Simulation summary

1. ordered Zn0.2Cd0.8S0.6Te0.4 (space group P1, #1): HSE (remark: doubtful: it includes the strain energy of another functional's geometry) excess enthalpy over a mechanical mixture of C2 Zn5S3Te2 and C2 Cd5S3Te2 4.745 meV per atom